Within r²SCAN, a Ga atom (bonded to 6 O; 3.01 Å from the defect) at an O vacancy holding one H (charge -1; as H on metal; the missing O was bonded to 3 Ga; nearest metals Ga at 1.9 Å, Ga at 2.0 Å, Ga at 2.2 Å, Ga at 3.0 Å and Ga at 3.2 Å) in Ga2O3 in the amorphous state (remark: not checked against measurements; a learned potential made the glass; metals trap two of the electrons; without the cell's charged background, about 0.2 eV higher per unit of positive charge; with the core hole its sign may differ) is found to have an initial-state Ga 1s binding-energy shift (relative to its element's mean in the defect-free film) of -0.17 eV and an initial-state Ga 1s binding-energy shift (relative to the same atom without the defect) of 0.15 eV. Within r²SCAN, a Ga atom (bonded to 4 O; 3.67 Å from the defect) at an O vacancy holding two H (charge +2; as one H on metal and a hydroxyl; the missing O was bonded to 2 Ga and 1 Zn; nearest metals Ga at 1.8 Å, Ga at 1.9 Å, Zn at 3.2 Å, Ga at 3.4 Å and Ga at 3.5 Å) in amorphous Ga-Zn oxide (Ga:Zn = 2:1) (remark: not checked against measurements; a learned potential made the glass; without the cell's charged background, about 0.2 eV higher per unit of positive charge; with the core hole its sign may differ) is found to have an initial-state Ga 1s binding-energy shift (relative to its element's mean in the defect-free film) of 0.17 eV and an initial-state Ga 1s binding-energy shift (relative to the same atom without the defect) of 0.22 eV. A Ga atom (bonded to 4 O; 3.39 Å from the defect) at interstitial H (charge -1; as H on metal; nearest metals Ga at 1.7 Å, Zn at 1.7 Å, Ga at 3.0 Å, Ga at 3.1 Å and Ga at 3.2 Å) in amorphous Ga-Zn oxide (Ga:Zn = 5:1) was studied in r²SCAN (remark: not checked against measurements; a learned potential made the glass; usually not the lowest form at this charge; includes a lasting rearrangement of the glass; without the cell's charged background, about 0.2 eV higher per unit of positive charge; with the core hole its sign may differ), where its initial-state Ga 1s binding-energy shift (relative to its element's mean in the defect-free film) equals 0.04 eV and its initial-state Ga 1s binding-energy shift (relative to the same atom without the defect) equals -0.10 eV. Within r²SCAN, a Ga atom (bonded to 4 O; 3.55 Å from the defect) at an O vacancy holding one H (charge -1; as H on metal; the missing O was bonded to 1 In and 2 Ga; nearest metals Ga at 1.3 Å, Ga at 1.8 Å, In at 2.4 Å, Ga at 3.1 Å and Ga at 3.6 Å) in amorphous indium gallium oxide with an atomic In:Ga ratio of 1:5 (remark: not checked against measurements; a learned potential made the glass; the structure isn't a minimum in HSE06; it may ionize in a larger cell; metals trap two of the electrons, and in HSE06 such forms are almost never as stable as charge +1; without the cell's charged background, about 0.2 eV higher per unit of positive charge; with the core hole its sign may differ) is found to have an initial-state Ga 1s binding-energy shift (relative to its element's mean in the defect-free film) of -0.19 eV and an initial-state Ga 1s binding-energy shift (relative to the same atom without the defect) of -0.14 eV. A Ga atom (bonded to 4 O; 3.93 Å from the defect) at interstitial H (charge -1; as H on metal; nearest metals Zn at 1.7 Å, Ga at 1.8 Å, Zn at 3.1 Å, Zn at 3.2 Å and Ga at 3.2 Å) in amorphous gallium zinc oxide with an atomic Ga:Zn ratio of 1:1 was studied in r²SCAN (remark: not checked against measurements; a learned potential made the glass; usually not the lowest form at this charge; without the cell's charged background, about 0.2 eV higher per unit of positive charge; with the core hole its sign may differ), where its initial-state Ga 1s binding-energy shift (relative to its element's mean in the defect-free film) equals -0.03 eV and its initial-state Ga 1s binding-energy shift (relative to the same atom without the defect) equals -0.08 eV. Within r²SCAN, a Ga atom (bonded to 4 O; 2.93 Å from the defect) at an O vacancy (charge +2; the missing O was bonded to 1 In and 2 Ga; nearest metals Ga at 1.8 Å, In at 1.9 Å, Ga at 2.9 Å, Ga at 3.2 Å and In at 3.7 Å) in amorphous indium gallium oxide with an atomic In:Ga ratio of 1:1 (remark: not checked against measurements; a learned potential made the glass; without the cell's charged background, about 0.2 eV higher per unit of positive charge; with the core hole its sign may differ) is found to have an initial-state Ga 1s binding-energy shift (relative to its element's mean in the defect-free film) of -0.09 eV and an initial-state Ga 1s binding-energy shift (relative to the same atom without the defect) of -0.01 eV. Within r²SCAN, a Ga atom (bonded to 4 O; 3.91 Å from the defect) at interstitial H (charge -1; as a hydroxyl; nearest metals In at 2.4 Å, Ga at 2.5 Å, Ga at 2.7 Å, In at 2.8 Å and In at 2.8 Å) in amorphous mixed oxide of indium, gallium and zinc in the atomic proportions 1:4:1 (remark: not checked against measurements; a learned potential made the glass; metals trap two of the electrons, and in HSE06 such forms are almost never as stable as charge +1; includes a lasting rearrangement of the glass; without the cell's charged background, about 0.2 eV higher per unit of positive charge; with the core hole its sign may differ) is found to have an initial-state Ga 1s binding-energy shift (relative to its element's mean in the defect-free film) of -0.02 eV and an initial-state Ga 1s binding-energy shift (relative to the same atom without the defect) of -0.01 eV.